First-principles data

- ALD surface step MoO<sub>2</sub>Cl<sub>2</sub>* + B* → MoO<sub>2</sub>Cl* + BCl* on Mo(321) with 16.2 nm⁻² of preadsorbed B, surface cell area 1.11 nm²: r²SCAN+rVV10//rev-vdW-DF2 (remark: the same calculation in rev-vdW-DF2 missed its lab check on clean surfaces' barriers; the barrier may be far too high, as the path may not begin at the reactant's lowest pose; the surface itself rearranges; the layer rearranges into a higher form than its reference, and a lower one may exist; the search may have missed a lower arrangement of the layer; the clean surface's value is doubtful) transition-state energy relative to that on the clean surface, both referenced to the gas phase 3.67 eV